compound  space group  system  theory  remark  result
gaseous LuI⁺  -  doublet, cation of: lutetium monoiodide  ωB97X-D3(BJ)  -  Hirshfeld charge on the Lu atom 1.01 e; Hirshfeld charge on the I atom -0.01 e; Hirshfeld spin population on the Lu atom 0.94; Hirshfeld spin population on the I atom 0.06
bixbyite indium sesquioxide  -  zinc substituting for indium complexed with interstitial hydrogen, charge 0, C1 symmetry, local vibrational mode: the 2nd highest of 3, a bend or wag of H across its bond to O  r²SCAN  -  isotope shift of the harmonic wavenumber (D in place of the defect's H) -320.8 cm-1; harmonic H/D wavenumber ratio (D in place of the defect's H) 1.397
methylated a-SiO2 (SiOCH model) with 2.8 Si-CH3 and 1.4 OH per nm²  -  reaction O-H* + acetone → O-(acetone·H)*, 1.45 nm² surface unit cell, gas-phase pressure of 10 Pa  transition-state theory on optB88-vdW//r²SCAN+rVV10  r2SCAN+rVV10 missed its lab check on sticking probabilities; one patch of a glass that a learned potential made; the product can fall back, so it assumes a further step that takes 1 s; the slab may have a lower form  log10 of the net rate per site in s⁻¹, ignoring competing reactions (150 °C) -11.0; log10 of the net rate per site in s⁻¹, ignoring competing reactions (250 °C) -11.2; log10 of the net rate per site in s⁻¹, ignoring competing reactions (350 °C) -11.7; log10 of the net rate per site in s⁻¹, ignoring competing reactions (450 °C) -12.1
SiOH adsorbed on Ru(10-15)  -  -  RPBE//rev-vdW-DF2  the same calculation in rev-vdW-DF2 missed its lab check  formation energy (against H2O(g), SiH4(g) and H2(g)) -2.68 eV
SnCl4 adsorbed on bare α-Al2O3(0001)  -  coverage 0.73 per nm², reacted: split into SnCl3 (on Al and O) and Cl (on Al), 1 Sn-Cl bond opened  HSE06-D3//r²SCAN+rVV10  not checked against measurements; other products may be lower  reactive adsorption energy from the gas (negative if exothermic) -4.24 eV
single Al atom on freestanding monolayer 1H-WS2 with one W and three adjacent S atoms removed from the upper face  -  -  RPBE on r²SCAN+rVV10 geometries  the same calculation in r2SCAN+rVV10 missed its lab check  binding energy (at its deepest site, against the free atom, positive if bound) 3.77 eV; energy relative to the free atom (at the transition state for passing through) -2.26 eV; energy relative to an adatom on the pristine sheet (at its deepest site) -3.26 eV; energy relative to an adatom on the pristine sheet (at the transition state for passing through) -1.76 eV
Cu  Fm-3m  cleavage through a sheet of Ru on Cu sites in the (111) plane, 4.52 Ru per nm² or 1 per 4 primitive cells of the plane, neutral cell, cut between atomic planes 2.06 Å apart  PBEsol on rescaled r²SCAN geometries  not checked against measurements; may be of another magnetic state  relaxed work of separation (both faces together) 3.56 J/m²
amorphous In-Zn oxide (In:Zn = 5:1)  -  O atom (bonded to 3 In; 2.98 Å from the defect) at interstitial H (charge +1; as a hydroxyl; nearest metals In at 2.5 Å, In at 2.7 Å, In at 2.8 Å, In at 2.8 Å and In at 2.9 Å)  r²SCAN  such values missed their lab check; a learned potential made the glass  quadrupole coupling C_Q of ¹⁷O 3.36 MHz; field-gradient asymmetry η 0.66
H atom transfer from adsorbed CHNH2 to the Si-terminated TaSi2(10-12) surface, leaving CNH2*  -  -  harmonic transition-state theory on r²SCAN+rVV10//rev-vdW-DF2  the same calculation in rev-vdW-DF2 missed its lab check on barriers; the surface itself rearranges  log10 of the forward rate constant in s⁻¹ (200 °C) 4.3; log10 of the forward rate constant in s⁻¹ (300 °C) 5.9; log10 of the forward rate constant in s⁻¹ (400 °C) 7.0; log10 of the backward rate constant in s⁻¹ (300 °C, per site at unit coverages) 4.6
InGaZnO4 with an amorphous structure  -  O atom (bonded to 1 Ga and 2 Zn; 3.36 Å from the defect) at interstitial H (charge -1; as a hydroxyl; nearest metals Ga at 2.5 Å, Zn at 2.7 Å, In at 3.0 Å, In at 3.2 Å and Zn at 3.6 Å)  HSE06 on r²SCAN geometries  such values missed their lab check; a learned potential made the glass; metals trap two of the electrons, and in HSE06 such forms are almost never as stable as charge +1; includes a lasting rearrangement of the glass  quadrupole coupling C_Q of ¹⁷O -3.10 MHz
A-type lanthanum(III) oxide  -  interstitial argon, optimal growth conditions for doping, Ar at 0 eV on a chemical-potential scale where the pure element is 0  r²SCAN with HSE06 band edges  a lower state may be missing; the guest may have taken a host atom's site; not checked against measurements  formation energy with Fermi level at valence band top (charge +2) 1.64 eV
isolated slab with 6 metal-atom layers built from bulk P21/c Hf0.5Zr0.5O2 in the (001) orientation  -  alternating Hf and Zr planes, +1.5% biaxial strain, clean surfaces  r²SCAN+rVV10  not checked against measurements  mean cation Bader charge in cation layer 1 (counted from the face with the higher vacuum level) 2.60 e; mean cation Bader charge in cation layer 2 (counted from the face with the higher vacuum level) 2.66 e; mean cation Bader charge in cation layer 3 (counted from the face with the higher vacuum level) 2.66 e; mean cation Bader charge in cation layer 4 (counted from the face with the higher vacuum level) 2.66 e; mean cation Bader charge in cation layer 5 (counted from the face with the higher vacuum level) 2.66 e; mean cation Bader charge in cation layer 6 (counted from the face with the higher vacuum level) 2.60 e
gas-phase dissociative ionization e⁻ + SiH(NMe2)3 → SiH(NMe2)2⁺ + NMe2 + 2 e⁻  -  -  r²SCAN-D4//ωB97X-D3(BJ)  not checked against measurements  thermochemical threshold energy at 0 K 9.28 eV
wurtzite GaN  P63mc  interstitial N, net spin 1 μB at charge 0 and 0 μB at charge -1  DD-r²SCAN  such values missed their lab check  emission width at 0 K (hole capture at charge -1) 0.48 eV
decomposition of surface-bound CCHCHC to surface-bound CCHCC and hydrogen adatom on Rh(211)  -  -  harmonic transition-state theory on r²SCAN+rVV10//rev-vdW-DF2  the same calculation in rev-vdW-DF2 missed its lab check on barriers; the slab's lower magnetic state isn't used  log10 of the forward rate constant in s⁻¹ (200 °C) 2.5; log10 of the forward rate constant in s⁻¹ (300 °C) 4.5; log10 of the forward rate constant in s⁻¹ (400 °C) 5.9; log10 of the backward rate constant in s⁻¹ (300 °C, per site at unit coverages) 7.3
a-In–Ga–Zn–O with cation ratio In:Ga:Zn = 1:1:4  -  In atom (bonded to 5 O; to 6 O without the defect; 2.69 Å from the defect) at interstitial H (charge -1; as a hydroxyl; nearest metals Zn at 2.2 Å, Zn at 2.7 Å, In at 2.7 Å, Zn at 2.7 Å and Zn at 2.8 Å)  r²SCAN  not checked against measurements; a learned potential made the glass; it may ionize in a larger cell; metals trap two of the electrons, and in HSE06 such forms are almost never as stable as charge +1; without the cell's charged background, about 0.2 eV higher per unit of positive charge; with the core hole its sign may differ  initial-state In 1s binding-energy shift (relative to its element's mean in the defect-free film) 0.00 eV; initial-state In 1s binding-energy shift (relative to the same atom without the defect) -0.27 eV
Sn3Sr  R-3m  r2SCAN-relaxed structure  HSE06 + Boltzmann transport with a constant mean free path  not checked against measurements  transverse orbital magnetoresistance Δρ/ρ (averaged over three axes, with field times mean free path at 100 T nm) 4.3 %; transverse orbital magnetoresistance Δρ/ρ (averaged over three axes, with field times mean free path at 1000 T nm) 75 %; longitudinal orbital magnetoresistance Δρ/ρ (averaged over three axes, with field times mean free path at 100 T nm) 2.1 %; longitudinal orbital magnetoresistance Δρ/ρ (averaged over three axes, with field times mean free path at 1000 T nm) 30 %
surface reaction CH3C(O)O* + O* ⟶ CH2C(O)O* + OH* on the Co(0001) slab  -  -  RPBE//rev-vdW-DF2  not checked against measurements  reaction energy (each species adsorbed separately) 1.33 eV
TiN  Fm-3m  C on N's site at the coherent twin boundary through the cations on (111)  PBEsol on r²SCAN geometries  not checked against measurements; the reference site may not be converged  segregation energy (on the site nearest the fault plane, negative if bound) 0.073 eV; segregation energy (on the lowest site near the fault, negative if bound) -0.022 eV
the aqueous cleavage of the Si-O bond of Si(OSiH3)2Cl-OSiH3 (a cluster model of SiO2) by F⁻  -  3 further explicit waters, etchant at 1 mol/L, associative path  r²SCAN-D4/SMD//B3LYP-D4  this method missed its lab check  Gibbs energy of the reactant complex relative to the separated reactants (25 °C) 28.3 kJ/mol; Gibbs energy of the first transition state relative to the separated reactants (Si-F forms, 25 °C) 34.2 kJ/mol; Gibbs energy of the intermediate relative to the separated reactants (adduct, 25 °C) -1.0 kJ/mol; Gibbs energy of the second transition state relative to the separated reactants (Si-O breaks, 25 °C) 81.2 kJ/mol; Gibbs energy of the product complex relative to the separated reactants (25 °C) 10.1 kJ/mol
gas-phase electron-impact dissociative ionization Hf(O)H + e⁻ → O⁺ + HfH + 2e⁻  -  -  PBE0-D3(BJ)//ωB97X-D3(BJ)  not checked against measurements  thermochemical threshold energy at 0 K 21.66 eV
the gas-phase dissociative electron attachment e⁻ + NbOBr3 → NbOBr2 + Br⁻  -  -  r²SCAN-D4//ωB97X-D3(BJ)  not checked against measurements  thermochemical threshold energy at 0 K 0.63 eV
β-trisilicon tetranitride  P63/m  boron substituting for silicon complexed with phosphorus substituting for silicon, charge -1, spin 1/2, about C1 symmetry, nucleus: N with 1 P at 1.71 Å and 2 Si at 1.74 to 1.75 Å, 1.71 Å from the atom with the most spin  r²SCAN on HSE06 geometries  this charge is never the stable one; in a test radical the isotropic part was over 25% off the all-electron value  isotropic ¹⁴N hyperfine coupling a 50.3 MHz; axial ¹⁴N hyperfine coupling b (A∥ = a + 2b) 2.10 MHz
CH3CNC(CH3)NC(CH2)CH2 on δ-Ni2Si(100), Ni-terminated, in the b < a < c axis setting  -  -  RPBE//rev-vdW-DF2  the same calculation in rev-vdW-DF2 missed its lab check  formation energy (against CH4(g), NH3(g) and H2(g)) 10.08 eV
elementary step cyclo[CCHCHCHCHCH]* → cyclo[CCCHCHCHCH]* + H* on the Ir(211) surface  -  -  RPBE//rev-vdW-DF2  not checked against measurements  reaction energy (each species adsorbed separately) -0.25 eV
SiH(NMe2)3 adsorbed on Si(111), with one H on each top Si atom  -  undissociated, 0.87 molecules/nm²  ωB97M-V//r²SCAN+rVV10  not checked against measurements  adsorption energy (negative if bound) -0.65 eV
the gas-phase dissociative electron attachment e⁻ + CuF(vtms) → Cu(vtms)⁻ (as loosely held pieces) + F  -  vtms: vinyltrimethylsilane  B2GP-PLYP-D3(BJ)//ωB97X-D3(BJ)  not checked against measurements  thermochemical threshold energy at 0 K 4.93 eV
1T-HfS2  P-3m1  Cr on Hf's site, with the pure elements as reservoirs  HSE06  a hybrid suits this metal reservoir poorly; not checked against measurements  formation energy with Fermi level in mid gap 2.87 eV; most stable charge with Fermi level in mid gap -1 e; formation energy with Fermi level at valence band top (charge 0) 3.71 eV; formation energy with Fermi level at valence band top (charge -1) 3.79 eV
Li2CdPb  Fm-3m  r2SCAN structure  r²SCAN + Boltzmann transport with a constant mean free path  this method missed its lab check; the mean Hall coefficient's sign depends on the scattering that is assumed; the bands' parts of the mean Hall coefficient nearly cancel, so unequal scattering could change even its sign  ordinary weak-field Hall coefficient at 295 K (negative if electron-like) 0.827 ×10⁻¹⁰ m³/C
SiFCl2⁻ formation by gas-phase elimination of atomic Cl from SiFCl3⁻  -  -  ωB97M-V//ωB97X-D3(BJ)  not checked against measurements  dissociation energy at 0 K 2.52 eV
gaseous MnMe(CO)  -  name: carbonyl(methyl)manganese  binary-encounter-Bethe (BEB) theory on Hartree-Fock orbitals with an ωB97M-V threshold  not checked against measurements; Hartree-Fock's electronic state may differ from DFT's; a structure keeps a stray imaginary mode  peak total electron-impact ionization cross section 9.17 Å²; electron energy at the peak of the ionization cross section 82 eV
clean tungsten (110) surface  -  (cyclopentadienyl)trimethoxohafnium adsorbed on a full inhibitor layer of acetic acid (bound by AcOH → C2H3O2* + ½ H2; 7.4 per nm²), less one molecule per cell,, 1.48 nm² supercell  r²SCAN+rVV10  not checked against measurements  molecular adsorption energy (negative if bound) -0.44 eV